Computed values

[rev-vdW-DF2] CH₂C(O)CHC(CH₂)O on O-precovered Rh(111) (6.0 O/nm²), supercell area of 1.01 nm²: net Bader charge of the adsorbate = -0.63 e, adsorption-induced work function shift Δφ = -0.57 eV, wavenumber of the stiffest harmonic adsorbate mode = 3118 1/cm
[rev-vdW-DF2] IrCp(CO) adsorbed on Al/Ir-terminated IrAl(110) (remark: this method missed its lab check): formation energy taking Ir(s), CH₄(g), H₂O(g) and H₂(g) as the reference states = 6.30 eV
[ωB97X-D3(BJ)] gas-phase protolysis Si(CH3)3(N(CH3)2) + HI → SiI(CH3)3 + HN(CH3)2: length of the reacting Si–N bond in the first reactant = 1.74 Å, Mayer bond order of the first reactant's reacting silicon–nitrogen bond = 1.07, q_Hirshfeld(Si) in the first reactant = 0.41 e, second reactant's reacting H–I bond length = 1.61 Å, MBO of the reacting H–I bond in reactant 2 = 0.99
[LAK ΔSCF on r2SCAN geometries] amorphous In-Zn oxide (In:Zn = 2:1), O atom (of a hydroxyl; neighbours In at 2.17 Å (which has 5 O), In at 2.19 Å (6 O); H at 0.991 Å; 0.99 Å from the defect) at interstitial H (charge +1; as a hydroxyl; nearest metals In at 2.4 Å, In at 2.7 Å, In at 2.8 Å, In at 2.9 Å and In at 3.3 Å) (remark: a learned potential made the glass; without the cell's charged background, about 0.2 eV higher per unit of positive charge): XPS chemical shift ΔEb of the O 1s level relative to its mean in the defect-free film = 1.10 eV
[harmonic transition-state theory on r2SCAN+rVV10//rev-vdW-DF2] cyclo[CH(O)CH₂CH₂CHCHCH]* + * → cyclo[CCH(O)CH₂CH₂CHCH]* + H* over Ru(10-11) (remark: the same calculation in rev-vdW-DF2 missed its lab check on barriers): 200 °C forward rate constant, log10(k/s⁻¹) = 11.6, 300 °C forward rate constant, log10(k/s⁻¹) = 11.9, 400 °C forward rate constant, log10(k/s⁻¹) = 12.1, log10 of the reverse rate constant in s⁻¹ at 300 °C, per site at unit coverages = 7.4
[harmonic transition-state theory on RPBE//rev-vdW-DF2] reaction Cu(dmap)2* → Cu(CH3N(CH3)CH2CH(CH2)O)(dmap)* + H* on Al-terminated θ-CuAl2(001) precovered with 1.1 dmap per nm², 1.83 nm² cell, dmap: 1-dimethylamino-2-propoxide (remark: the surface itself rearranges; may be too fast, as any rise to the separated fragments isn't counted): 200 °C forward rate constant, log10(k/s⁻¹) = -5.4, 300 °C forward rate constant, log10(k/s⁻¹) = -2.2, 400 °C forward rate constant, log10(k/s⁻¹) = 0.0, log10 of the reactive sticking probability at 300 °C, assuming no blocking by the layer = -7.3
[r2SCAN-D4//ωB97X-D3(BJ)] dissociative electron attachment to gas-phase CH₃CHF forming CH₃⁻ and CHF, parent molecule: 1-fluoroethyl radical (remark: not checked against measurements): Eth (thermochemical, 0 K) = 4.01 eV
[GGA-PBEsol] wurtzite GaN containing 50 at.% scandium relative to total cations, (0001) film with εxx = εyy = +1% in the film plane, one Ga₂₄Sc₂₄N₄₈ SQS supercell, all dipoles reversed together via the layered hexagonal structure (remark: the same calculation in r2SCAN+rVV10 missed its lab check; real films switch at far lower fields): intrinsic Ec from the steepest slope of the path (forward) = 11.5 MV/cm, Ec (intrinsic, max. path slope, backward) = 11.4 MV/cm
[PBEsol ΔSCF on r2SCAN+rVV10 geometries] (111) face of TiN with a full O adlayer, one-third H-capped, occupying the positions of the missing next N layer, O atom (in OH; bonded to H, and to Ti of the surface; one of 2 alike) of reacted H2O2 (split into 2 × OH (on Ti)), coverage 1.08 × 10¹⁴ cm⁻² (remark: its lab check passed, but had no case like this; an idealized termination; other products may be lower): O 1s binding energy (referenced to the Fermi level, calibrated to one measured line) = 531.74 eV
[RPBE on r2SCAN geometries] Re (P6₃/mmc, no. 194), neutral vacancy (remark: not checked against measurements): defect formation energy = 3.13 eV
[a collision-limit estimate on PBE0-D3(BJ)] the gas-phase reaction VCl4 → VCl3 + Cl (remark: not checked against measurements): upper bound on log10(k∞/s⁻¹) at 200 °C = -15.1, upper bound on log10(k∞/s⁻¹) at 300 °C = -9.5, upper bound on log10(k∞/s⁻¹) at 400 °C = -5.5
[PBEsol ΔSCF on r2SCAN geometries] InGaZnO₄ (P2/m, no. 10), Ga–vacancy complex (Ga(Zn)–V(Zn)), Ga and Zn ordered in rows, charge -1, atom: Ga with 5 O at 1.88 to 2.03 Å, part of the defect (remark: such values missed their lab check, which had only other elements): Ga 2p core-level binding energy shift from the defect-free crystal = -0.23 eV
[HSE06 at r2SCAN's lattice] HfZrO₄ (Pc, no. 7), C–C complex (C(O)–C(O)), polar orthorhombic phase, Hf and Zr in alternate (001) planes, charge -2, at a 4-fold site of O and a 3-fold site of O, C1 symmetry, local vibrational mode: the 2nd highest of 2, an asymmetric Hf-C-Zr stretch (remark: its lab check passed, but had no case like this; may lie within the host's longitudinal optical band): harm. freq. = 801 1/cm
[GGA-PBEsol] Al substituting for Co at the Σ9 (221)[1-10] symmetric tilt grain boundary in fluorite CoSi2, solute concentration at the boundary of 1 atom/1.27 nm² (remark: not checked against measurements; the fracture surfaces are metastable): effect of solute on work of separation, per solute atom, Rice-Wang (positive = cohesion-enhancing, negative = embrittling), ground-state solute site on either fracture surface = -1.05 eV
[ωB97M-V/SMD//B3LYP-D4] Si-H bond cleavage in Si(GeH₃)₂F-H (SiGe cluster model) by aqueous OH⁻, explicit solvation by 3 further H2O, 1 mol dm⁻³ etchant, by an associative mechanism (remark: this method missed its lab check): in vacuo electronic energy contribution to the free energy of activation at 25 °C = 78.9 kJ mol⁻¹, solvation contribution to the Gibbs free energy of activation (implicit solvent, 25 °C) = -2.0 kJ mol⁻¹, ZPE contribution to ΔG‡ at 25 °C = -14.5 kJ mol⁻¹, thermal enthalpy component of the free energy barrier at 25 °C = -2.2 kJ mol⁻¹, entropic barrier −TΔS‡ at 25 °C = 2.8 kJ mol⁻¹
[rev-vdW-DF2] adsorbed CF on Ir(111) (remark: this method missed its lab check): E_f [CH₄(g)/HF(g)/H₂(g) reference] = 1.03 eV